Calculated properties

Calculations on HfTaW4 in F-43m with SevenNet-l3i5 (machine-learned potential) yield a min. optical phonon freq. at Γ (imag. as negative) of 81.21 cm-1.
With GGA-PBE, we obtain for MgZn2O3 (magnesium zinc oxide) in P3m1 (+0.75% biaxial strain in the (0001) plane) a min. optical phonon freq. at Γ (imag. as negative) of 77.75 cm-1.
With GGA-PBEsol, we obtain for tetragonal LaOF (-2.4% uniaxial strain along [110]) a min. optical phonon freq. at Γ (imag. as negative) of 122.9 cm-1, a direction-averaged optical dielectric constant of 3.655 and a long-wavelength index of refraction (isotropic average) of 1.912.
With DFT-LDA, we obtain for rutile SnO2 (-1% uniaxial strain along [001]) a min. optical phonon freq. at Γ (imag. as negative) of 37.56 cm-1.
Calculations on CaSrSn2Se6 (calcium strontium tin selenide) in Imm2 with PET-MAD-S 1.6 (machine-learned potential) yield a min. optical phonon freq. at Γ (imag. as negative) of -65.46 cm-1.
Calculations on BiVO4 (bismuth vanadium oxide) in Cmmm with PET-OMAD-S (machine-learned potential) yield a min. optical phonon freq. at Γ (imag. as negative) of -376.9 cm-1.
Calculations on Y6ScInN8 (yttrium scandium indium nitride) in R-3m with SevenNet-0+D3(BJ) (machine-learned potential) yield a min. optical phonon freq. at Γ (imag. as negative) of 50.14 cm-1.
Calculations on K2AuAs in Cmcm (+1% biaxial strain in the (001) plane) with GGA-PBEsol yield a min. optical phonon freq. at Γ (imag. as negative) of 43.61 cm-1.
Calculations on WTa6 intermetallic in Fmmm with PET-OMat-S (machine-learned potential) yield a min. optical phonon freq. at Γ (imag. as negative) of 33.14 cm-1.
With PET-OMAD-S (machine-learned potential), we obtain for ordered Sn1.5Ge0.5C in P3m1 a min. optical phonon freq. at Γ (imag. as negative) of 19.97 cm-1.
With GGA-PBEsol, we obtain for In2GaAlO6 in P-6m2 a min. optical phonon freq. at Γ (imag. as negative) of 87.41 cm-1.
Calculations on ordered Hf0.5Zr0.5 in P-6m2 (at 3 GPa) with GGA-PBE yield a min. optical phonon freq. at Γ (imag. as negative) of 83.60 cm-1.
Calculations on In2AlSb3 (indium aluminum antimonide) in I-4m2 with r²SCAN yield a min. optical phonon freq. at Γ (imag. as negative) of 41.78 cm-1.
With PET-MAD-S 1.6 (machine-learned potential), we obtain for Ga2AlN3 (gallium aluminum nitride) in P3m1 (+2% biaxial strain in the (0001) plane) a min. optical phonon freq. at Γ (imag. as negative) of 129.2 cm-1.
Calculations on a two-dimensional crystal of SnS2 (tin sulfide) (+4.5% biaxial strain in its plane) with r²SCAN yield a min. optical phonon freq. at Γ (imag. as negative) of 183.6 cm-1.
Calculations on Ga2O3 (gallium oxide) in R3m (on the lattice of Al2O3) with GGA-PBEsol yield a min. optical phonon freq. at Γ (imag. as negative) of 136.6 cm-1.